DFT results

monoclinic HfSSe2 in P21/m, no. 11
functional: r2SCAN with spin-orbit coupling
valley splitting of the valence edge in r2SCAN: 0.000 meV